hcp zinc (space group P63/mmc, No. 194), uniaxial [0001] strain of +2%, laterally clamped
functional: LDA
DOS within ~0.2 eV of EF: 0.194 states/eV per atom

CdMn2SiO5 (space group P4/nmm)
functional: PBE+U
net magnetic moment μ: 0.00 μB per atom